First-principles data

HSE06-D3//r2SCAN+rVV10 run on 1,3-dimethylimidazol-2-ylidene adsorbed on amorphous SiO2 with 4.1 Si-CH3 per nm², undissociated, 0.69 molecules/nm² (remark: not checked against measurements; one small patch, and a learned potential made the glass) finished: adsorption energy (negative if bound) = -1.07 eV